First-principles data

Crystal  System  Method  Remark  Overall free-energy barrier ΔG‡ (80 °C, largest climb from the reactants or any earlier minimum) [kJ mol⁻¹]  log10 of the per-bond transition state theory rate in s⁻¹ at 80 °C in 1 M etchant
Si–N bond-breaking reaction between OH⁻ and a cluster mimicking silicon nitride (SiF<sub>3</sub>-NH<sub>2</sub>) under aqueous conditions  3 extra explicit H2O, [etchant] = 1 M, associative pathway  ωB97M-V/SMD//B3LYP-D4  this method missed its lab check; the change with temperature is unreliable; ωB97M-V's Si-N barriers are far below those from measured etch rates  49.8  5.5